We ran r²SCAN on r²SCAN+rVV10 geometries on a surface Ni atom (bonded to 6 Al and 4 Ni, and to O of the adsorbate; 0.2 Å below the adsorbate-free surface's top heavy atom; one of 2 alike) beside reacted H2O2 (split into 2 × OH (on Al and Ni)) on bare NiAl(110) (coverage 1.08 per nm²) (remark: other products may be lower) and found that its ground-state Bader charge of Ni is -1.33 e and its final-state Bader charge of Ni, including the core-hole charge is -0.62 e.